DFT results

Compound & Space group & System & Theory & Remark & Energy relative to the Cm order with 71% unlike pairs [meV/atom] \\
\hline
BeCuGaSe3 & Cm, no. 8 & Cm ordered phase, 57% dissimilar pairs & TM & doubtful: it includes the strain energy of another functional's geometry & 32.35 \\
CuGeSiP3 & Cm & Cm order with 57% unlike pairs & DFT-HSE06 & doubtful: it includes the strain energy of another functional's geometry & 57.77 \\
AgCdGaTe3 & Cc, no. 9 & - & DFT-HSE06 & - & -0.716 \\
AgCdInSe3 & Cc & - & TM & doubtful: it includes the strain energy of another functional's geometry & -0.583 \\